Q: What does r2SCAN+U give for Mn3O4F (No. 15)?
A: The E_form is -2.12 eV per atom.

Q: What does DFT-r2SCAN give for Zr2PbC MAX phase?
A: The E_form is -0.80 eV per atom.

Q: What does DFT-r2SCAN give for PdAuPb (No. 62)?
A: The E_form is -0.12 eV per atom.

Q: What does r2SCAN+U give for NaMnSbO3 (No. 2)?
A: The E_form is -1.73 eV per atom.